| compound | space group | system | method | remark | result | measured |
|---|---|---|---|---|---|---|
| C3 Hf3 N2 Zr2 | Cm | S_{C} defect (site 1 of 3), on 1 of 9 sublattice sites | HSE | - | D(E) averaged from about 0.4 eV below to about 0.4 eV above EF 0.162 states/eV per atom | - |
| La1 Ru1 Si2 | P21/m | - | HSE | - | D(E) averaged from about 0.4 eV below to about 0.4 eV above EF 0.308 states/eV per atom | - |
| As1 La2 Ni2 P1 | P-6m2 | neutral V_{Ni} defect (next to 3 As), 24 atoms/cell | GGA-PBEsol | - | D(E) averaged from about 0.4 eV below to about 0.4 eV above EF 0.549 states/eV per atom | - |
| Al1 Co1 F6 | R-3 | - | r²SCAN+rVV10 | doubtful: the run may have ended in a false, metastable or unconverged electronic or spin state | D(E) averaged from about 0.4 eV below to about 0.4 eV above EF 0.346 states/eV per atom; spin polarisation near the Fermi level -100 %; maximum site-projected spin moment 3.230 μ_B | - |
| L10 CoNi | - | - | LDA | - | D(E) averaged from about 0.4 eV below to about 0.4 eV above EF 1.251 states/eV per atom; spin polarisation near the Fermi level -63.09 %; maximum site-projected spin moment 1.625 μ_B | CoNi (Fm-3m): ordered moment 1.8 μB (for Co, neutron diffraction) |
| Au1 Ba8 N2 | C2/m | Sr_{Ba} defect (6-fold site), x_Sr = 12.5% | optB88-vdW | - | D(E) averaged from about 0.4 eV below to about 0.4 eV above EF 0.885 states/eV per atom | - |
| Rh1 Ru15 | Amm2 | neutral V_{Ru} defect (site 1 of 11), 48 atoms/cell | GGA-PBEsol | - | D(E) averaged from about 0.4 eV below to about 0.4 eV above EF 0.851 states/eV per atom | - |
| Hf1 N4 Ti1 Zr2 | P3m1 | neutral Hf_{Ti} defect, 32 atoms/cell | optB88-vdW | - | D(E) averaged from about 0.4 eV below to about 0.4 eV above EF 0.290 states/eV per atom | - |